First-principles data

A Si atom (bonded to 3 Si at 2.37 to 2.41 Å; 0.0 Å from the defect's centre; 1.0 Å into the Si from the interface) at a Si dangling bond (backed by three Si) (charge -1; 1.0 Å into the Si from the interface) in a stack of nitrided SiO2 on Si(001) was studied in PBEsol ΔSCF on HSE06 geometries (remark: atoms' shifts narrowly missed their lab check; one small model of the interface; the frozen core made Si's shifts 12% too large in test molecules), where its Si 2p core-level shift relative to the mean binding energy inside defect-free Si equals -1.20 eV, its Si 2p initial-state shift with respect to the average binding energy in the interior of the silicon without the defect equals -1.20 eV and its Si 2p XPS shift, screening part (ref. average peak position inside defect-free silicon) equals 0.00 eV.